| compound | case | method | remark | result |
|---|---|---|---|---|
| Br-covered 4H-SiC(112̄0) (bare starting surface, 7.5 Br nm⁻²) | reaction HBr(g) → Br(surface) + 1/2 H2(g), 1.07 nm² cell | rev-vdW-DF2//r²SCAN+rVV10 | r2SCAN+rVV10 missed its lab check on metals | mean energy of reaction for building up this coverage from zero -1.15 eV |
| initially bare ZrN(100) with 1.2 N per nm² removed and 2 O put in place of each | reaction N(surface) + 2 H2O(g) → 2 O(surface) + NH3(g) + 1/2 H2(g), 0.84 nm² cell | RPBE//r²SCAN+rVV10 | not checked against measurements | mean energy of reaction for building up this coverage from zero -1.27 eV |
| initially bare CoSi2(111), ending in a Si-Co-Si trilayer, after adsorbing 16.4 Br per nm² | reaction HBr(g) → Br(surface) + 1/2 H2(g), 1.10 nm² cell | rev-vdW-DF2//r²SCAN+rVV10 | not checked against measurements; a rebuilt layer, which a real surface needn't reach; r2SCAN+rVV10's magnetism here may be an artefact | mean energy of reaction for building up this coverage from zero -0.64 eV |
| Nb(110) slab, initially bare, with F surface coverage of 13.0 atoms per square nanometre | reaction HF(g) → F(surface) + 1/2 H2(g), 0.92 nm² cell | rev-vdW-DF2//r²SCAN+rVV10 | r2SCAN+rVV10 missed its lab check | mean energy of reaction for building up this coverage from zero -2.04 eV |
| Ge(111), with one Cl on each top Ge atom, after adsorbing 1.6 O per nm² | reaction O(g) → O(surface), 1.25 nm² cell | RPBE//r²SCAN+rVV10 | r2SCAN+rVV10 missed its lab check on metals; a rebuilt layer, which a real surface needn't reach | mean energy of reaction for building up this coverage from zero -4.19 eV |
| Ag(111) slab, initially bare, with O surface coverage of 3.5 atoms per square nanometre | reaction O(g) → O(surface), 0.86 nm² cell | rev-vdW-DF2//r²SCAN+rVV10 | r2SCAN+rVV10 missed its lab check | mean energy of reaction for building up this coverage from zero -3.57 eV |
| initially bare anatase TiO2(001), after replacing 5.5 O per nm² by 2 F each | reaction O(surface) + 2 HF(g) → 2 F(surface) + H2O(g), 1.28 nm² cell | rev-vdW-DF2//r²SCAN+rVV10 | not checked against measurements; the starting surface has a lower form | mean energy of reaction for building up this coverage from zero -1.79 eV; average reaction energy from 3.1 per nm² to this coverage -1.22 eV |
| rearranged configuration of a-SiO₂ with surface OH after HCl adsorption at 0.7 molecules/nm² | reaction HCl(g) → HCl(surface, split or whole), 1.45 nm² cell | RPA@PBEsol//r²SCAN+rVV10 | not checked against measurements; a rebuilt layer, which a real surface needn't reach; one patch of a glass that a learned potential made | mean energy of reaction for building up this coverage from zero -0.53 eV |
| GaN(0001), with three F for every four top Ga atoms, after replacing 1.0 N per nm² by 3 F each | reaction N(surface) + 3 HF(g) → 3 F(surface) + NH3(g), 1.05 nm² cell | r²SCAN+rVV10 | not checked against measurements; a rebuilt layer, which a real surface needn't reach; the polar slab has an unscreened field | mean energy of reaction for building up this coverage from zero -3.36 eV |
| hydroxylated (0001) face of hexagonal-phase La₂O₃ in a rearranged configuration with OH, after exchanging 5.0 OH per square nanometer for chlorine | reaction OH(surface) + HCl(g) → Cl(surface) + H2O(g), 1.20 nm² cell | rev-vdW-DF2//r²SCAN+rVV10 | not checked against measurements; a rebuilt layer, which a real surface needn't reach | average reaction energy from 2.5 per nm² to this coverage -0.70 eV |
| initially bare amorphous Al2O3, after replacing 0.9 O per nm² by S | reaction O(surface) + 1/2 S2(g) → S(surface) + 1/2 O2(g), 1.11 nm² cell | HSE06//r²SCAN+rVV10 | not checked against measurements; one patch of a glass that a learned potential made | mean energy of reaction for building up this coverage from zero 1.78 eV |
| reconstructed, initially clean β-Si₃N₄(0001) surface with 5.3 adsorbed H atoms per nm² | reaction 1/2 H2(g) → H(surface), 1.50 nm² cell | r²SCAN+rVV10 | not checked against measurements; a rebuilt layer, which a real surface needn't reach; its edge-sharing tetrahedra may be unusually reactive | mean energy of reaction for building up this coverage from zero -1.32 eV; average reaction energy from 4.0 per nm² to this coverage -0.98 eV |
| Rh(111) slab, initially bare, with S surface coverage of 12.1 atoms per square nanometre | reaction 1/2 S2(g) → S(surface), 0.75 nm² cell | r²SCAN+rVV10 | this method missed its lab check; a rebuilt layer, which a real surface needn't reach; r2SCAN+rVV10's magnetism here may be an artefact | mean energy of reaction for building up this coverage from zero -2.25 eV; average reaction energy from 8.0 per nm² to this coverage -1.32 eV |
| Pt(111) slab, initially bare, with I surface coverage of 11.2 atoms per square nanometre | reaction 1/2 I2(g) → I(surface), 0.80 nm² cell | RPBE//r²SCAN+rVV10 | r2SCAN+rVV10 missed its lab check; a rebuilt layer, which a real surface needn't reach; r2SCAN+rVV10's magnetism here may be an artefact | average reaction energy from 7.5 per nm² to this coverage 0.15 eV |
| initially unpassivated GaAs(110) with fluorine adsorbed to an areal density of 8.9 atoms/nm² | reaction F(g) → F(surface), 1.35 nm² cell | rev-vdW-DF2//r²SCAN+rVV10 | r2SCAN+rVV10 missed its lab check on metals; a rebuilt layer, which a real surface needn't reach | mean energy of reaction for building up this coverage from zero -4.50 eV |
| initially bare rutile GeO2(110), after replacing 2.8 O per nm² by 2 F each | reaction O(surface) + F2(g) → 2 F(surface) + 1/2 O2(g), 1.07 nm² cell | RPBE//r²SCAN+rVV10 | not checked against measurements; sensitive to the slab's thickness | mean energy of reaction for building up this coverage from zero -3.97 eV |
| Au(100) slab, initially bare, with S surface coverage of 17.8 atoms per square nanometre | reaction 1/2 S2(g) → S(surface), 1.34 nm² cell | r²SCAN+rVV10 | this method missed its lab check; a rebuilt layer, which a real surface needn't reach | mean energy of reaction for building up this coverage from zero -0.86 eV; average reaction energy from 11.9 per nm² to this coverage -0.71 eV |
| rearranged form of bare C54-TiSi₂(001), after adsorbing 3.8 Br per nm² | reaction 1/2 Br2(g) → Br(surface), 1.57 nm² cell | RPBE//r²SCAN+rVV10 | not checked against measurements; a rebuilt layer, which a real surface needn't reach | mean energy of reaction for building up this coverage from zero -1.92 eV; average reaction energy from 0.6 per nm² to this coverage -1.97 eV |
| Ru(101̄0) slab, initially bare, with H surface coverage of 1.1 atoms per square nanometre | reaction H(g) → H(surface), 0.92 nm² cell | RPBE//r²SCAN+rVV10 | r2SCAN+rVV10 missed its lab check; r2SCAN+rVV10's magnetism here may be an artefact | mean energy of reaction for building up this coverage from zero -2.71 eV |
| initially bare tetragonal SrTiO3(001), SrO-ended, after replacing 9.9 O per nm² by S | reaction O(surface) + H2S(g) → S(surface) + H2O(g), 1.21 nm² cell | RPBE//r²SCAN+rVV10 | not checked against measurements; the slab may be too thin; this coverage is unstable against its neighbours, or a lower structure was missed | mean energy of reaction for building up this coverage from zero 0.14 eV; average reaction energy from 7.4 per nm² to this coverage 0.95 eV |
| (2×1) O/W(110) surface (1/2 ML O in 3-fold hollows) with an additional 14.2 adsorbed Cl per nm² | reaction Cl(g) → Cl(surface), 1.13 nm² cell | rev-vdW-DF2//r²SCAN+rVV10 | r2SCAN+rVV10 missed its lab check; a rebuilt layer, which a real surface needn't reach | mean energy of reaction for building up this coverage from zero -2.82 eV |
| initially unpassivated InP(110) with iodine adsorbed to an areal density of 10.9 atoms/nm² | reaction HI(g) → I(surface) + 1/2 H2(g), 1.47 nm² cell | HSE06//r²SCAN+rVV10 | r2SCAN+rVV10 missed its lab check on metals; a rebuilt layer, which a real surface needn't reach | mean energy of reaction for building up this coverage from zero -0.65 eV |
| rearranged bare monoclinic ZrO₂(001) after adsorption of 0.9 HBr/nm² | reaction HBr(g) → HBr(surface, split or whole), 1.07 nm² cell | rev-vdW-DF2//r²SCAN+rVV10 | not checked against measurements | mean energy of reaction for building up this coverage from zero -2.57 eV |
| initially bare Si(100), with buckled dimers (p(2×2)), after adsorbing 3.4 N per nm² | reaction N(g) → N(surface), 1.18 nm² cell | rev-vdW-DF2//r²SCAN+rVV10 | r2SCAN+rVV10 missed its lab check on metals; a rebuilt layer, which a real surface needn't reach | mean energy of reaction for building up this coverage from zero -6.45 eV |